First-principles data

crystal & theory & result \\
\hline
oxygen on a monolayer of Ru on Os on Pt(111) at +3% strain & the mean of r2SCAN and BEEF-vdW & adsorption energy of oxygen on increasing the coverage from 1/2 to 1 ML -2.09 eV; layer inversion energy for the two outermost layers under adsorbed oxygen 0.10 eV per atom \\
C-doped Mo Σ13(320) grain boundary (configuration 2, dopants at both interstitial sites 1 and 2) & HSE06 (our DFT code, on a learned potential's structure, coarse mesh) & E_seg per defect -2.67 eV \\
Σ13(510) GB in Cu with C_i (site 1) + O_Cu (roomy site) + vacancy (tight site) & r2SCAN (VASP, on a learned potential's structure, cutoff ev: 450, grain ang: 13, mesh ang: 32, relaxed ang: 9) & E_seg per defect -0.83 eV \\
amorphous Ti0.50(Si,Ge)0.50 contact to Si0.5Ge0.5 with B replacing Ge at film site 11 (neighbors: 6 Ti + 2 Si, sample 10) & HSE06 + spin-orbit coupling & energy of segregation from the bulk -0.78 eV; electron injection barrier shift -0.05 eV \\
(10-11) grain boundary in Ru with interstitial O at site 2 and substitutional O at the tight site & r2SCAN meta-GGA & E_seg per defect -1.83 eV; boundary energy γ -3.87 J m⁻²; grain boundary excess volume 1.05 Å; specific resistance γR 0.976 fΩ m² \\
Al substituting for Si in plane 2 (site 2, 4 Si neighbors) at the a-Ti0.33Si0.67/Si interface, sample 4 & HSE06 + spin-orbit coupling & energy of segregation from the bulk -0.69 eV; electron injection barrier shift 0.430 eV \\
As substituting for Si in plane 4 (site 4, 4 Si neighbors) at the a-Ti0.50Si0.50/Si interface, sample 26 & HSE06 (VASP, unrelaxed, k points: 2) & energy of segregation from the bulk -0.19 eV; electron injection barrier shift -0.483 eV \\
B for Si in plane 2 (site 1, with 4 Si as neighbours) at a contact of amorphous Ti0.50Si0.50 on Si, sample 23 & a tunnelling model on HSE06 + spin-orbit coupling & log₁₀ of contact resistivity ρc in Ω-cm² -8.90 \\
a Σ11(113) grain boundary in Cu with C for its roomy atom and its tight atom taken out, in a 3-fold cell & r2SCAN (CP2K, on a learned potential's structure, mesh ang: 28, transmission mesh ang: 130) & specific resistance γR 0.487 fΩ m² \\
O adsorbed on monolayer Co on Cu(111) under +3% strain & the mean of r2SCAN and BEEF-vdW & adsorption energy E_ads of O at 1/4 monolayer -3.21 eV; differential O chemisorption energy (1/4 → 1/2 ML) -2.18 eV; adsorption energy of oxygen on increasing the coverage from 1/2 to 1 ML -1.89 eV; work function change at 1/4 ML 0.14 eV; perpendicular O–substrate stretch at θ = 1/4 ML 427 cm-1; layer inversion energy for the two outermost layers under adsorbed oxygen 0.58 eV per atom \\
Sn for Si in plane 2 (site 2, with 4 Si as neighbours) at a contact of amorphous Ti0.33Si0.67 on Si, sample 4 & r2SCAN meta-GGA & ΔV on dopant incorporation 5.61 Å3; residual energy following removal of the dopant impurity 0.00036 eV; abs(ΔV) remaining after removal of the dopant 0.056 Å3 \\
As for Si in plane 5 (site 1, with 4 Si as neighbours) at a contact of amorphous Mo0.33Si0.67 on Si, sample 1 & r2SCAN meta-GGA & ΔV on dopant incorporation 2.43 Å3; residual energy following removal of the dopant impurity 0.0012 eV; abs(ΔV) remaining after removal of the dopant 0.020 Å3 \\
boron (charge state +1) diffusing along Si³⁺-O-Si⁴⁺ bridge 25 (bond angle 153°) in model B of the SiO2/Si(001) interface & PET-MAD (a learned potential) & migration barrier 1.82 eV \\
oxygen on Pd(111) & r2SCAN (VASP, free layers: 2, k points: 12, layers: 4) & adsorption energy E_ads of O at 1/4 monolayer -1.59 eV; perpendicular O–substrate stretch at θ = 1/4 ML 471 cm-1 \\
Ru grain boundary on (11-24) with its tightly packed Ru atom replaced by C & r2SCAN meta-GGA & E_seg per defect -0.755 eV; boundary energy γ 1.57 J m⁻²; grain boundary excess volume 0.411 Å; specific resistance γR 0.749 fΩ m² \\
formation of H3Si–B(OH)–SiH2OH from B(OH) and H3Si–SiH2OH by insertion & ωB97M-V (PySCF) & ΔrE -180.63 kJ/mol \\